First-principles data

Task: estimate the r2SCAN result for Nb2Au2C (P-3m1).
Answer: formation energy per atom -0.4 eV/atom

Task: estimate the LAK result for Sr21Zn41Si3P40 (P3, trigonal).
Answer: formation energy per atom -0.8 eV/atom

Q: What does r2SCAN give for TlHf2S4 (P2/c)?
A: The formation energy per atom is -1.6 eV/atom.

Task: estimate the r2SCAN result for AlSi2C2N (P63mc, hexagonal).
Answer: formation energy per atom -0.7 eV/atom

Q: What does r2SCAN+rVV10 give for Na2TeO3 (P21/c, monoclinic)?
A: The formation energy per atom is -1.7 eV/atom.
Measurements on it find a formation enthalpy of -1003 kJ/mol.

Task: estimate the PBE0 result for Cs2RbPb4CuF12 (C2/m, monoclinic).
Answer: formation energy per atom -2.4 eV/atom

Task: estimate the r2SCAN result for InS (Pnnm, orthorhombic).
Answer: formation energy per atom -0.7 eV/atom
As measured, InS (Pnnm) has a formation enthalpy of -138.1 kJ/mol, or -0.7157 eV/atom (298.15 K).

Q: What does r2SCAN give for In4Nb7Mo5O24 (P21/m, monoclinic)?
A: The formation energy per atom is -2.2 eV/atom.

Q: What does r2SCAN give for PdIn3 (Cmcm, orthorhombic)?
A: The formation energy per atom is -0.3 eV/atom.

Task: estimate the r2SCAN+rVV10 result for CsSc18As12Te9 (P-62m, hexagonal).
Answer: formation energy per atom -1.5 eV/atom

Q: What does r2SCAN give for ilmenite-type ZnGeO3 (R-3)?
A: The formation energy per atom is -1.8 eV/atom.

Task: estimate the r2SCAN result for TiVGaC (P63mc, hexagonal).
Answer: formation energy per atom -0.7 eV/atom

Q: What does r2SCAN give for Nb4Mo2C5 (C2/m, monoclinic)?
A: The formation energy per atom is -0.4 eV/atom.

Task: estimate the r2SCAN result for TaC (P63/mmc, hexagonal).
Answer: formation energy per atom -0.6 eV/atom
As measured, TaC (phase not stated) has a formation enthalpy of -0.7467 eV/atom (single crystal, 298.15 K, extrapolated to x = 1 from TaC_x data, oxygen bomb calorimetry).

Q: What does r2SCAN give for ZnAl3SnAs5 (C222, orthorhombic)?
A: The formation energy per atom is -0.4 eV/atom.

Task: estimate the HSE06 result for Zn3WN4 (I-42m, tetragonal).
Answer: formation energy per atom -0.3 eV/atom

Task: estimate the r2SCAN result for Ca4Si3B21 (Cmmm).
Answer: formation energy per atom -0.4 eV/atom

Task: estimate the r2SCAN result for Y2IrGe6 (Cmce).
Answer: formation energy per atom -0.6 eV/atom

Task: estimate the r2SCAN result for Sc3Se4 (Cmmm, orthorhombic).
Answer: formation energy per atom -2.0 eV/atom

Task: estimate the r2SCAN result for AgIn15Sn16O56 (R-3, rhombohedral).
Answer: formation energy per atom -1.7 eV/atom

Task: estimate the r2SCAN result for wurtzite-derived beta-CuGaO2.
Answer: formation energy per atom -1.3 eV/atom

Q: What does r2SCAN+rVV10 give for Sc15Hf11N27 (P3m1)?
A: The formation energy per atom is -2.2 eV/atom.

Q: What does r2SCAN give for La15Pt44B16 (P4/mmm)?
A: The formation energy per atom is -0.9 eV/atom.

Task: estimate the r2SCAN result for Mg4Zn5Ga4Sn2O18F2 (I-4, tetragonal).
Answer: formation energy per atom -2.2 eV/atom